crystal & system & method & length of the shortest adsorbate-to-surface O-Ru bond [Å] \\
\hline
atomic O adsorbed on bare Ru(0001) & coverage 0.99 per nm² & rev-vdW-DF2 & 1.99 \\